We ran PBEsol on orthorhombic ordered Ba0.5Sr0.5ZrO3 (space group Amm2) (ε_biax = +3.6% in the (001) plane) and found that its cell length a is 8.608 Å, its unit-cell edge length b is 6.089 Å, its c is 5.739 Å, its density is 5.558 g/cm3, its mean nearest-neighbour (NN) spacing is 2.238 Å and its distance from Zr to its farthest first-shell neighbor is 2.181 Å. We ran rigid-ion Morse (force field) on Li6ZnO4 (space group P42/nmc) (+1.5% biaxial strain in the (001) plane, other dimensions held) (remark: without LO-TO splitting) and found that its top zone-centre optical mode is 696 1/cm. We ran HSE06@PBE on rhombohedral SbI3 and found that its calculated direct band gap is 2.577 eV. Measurements on it find a band gap of 2.3 eV. When a sheet of Sb2SeTe2 is calculated with r2SCAN, the conduction-band effective mass is 0.15 m₀.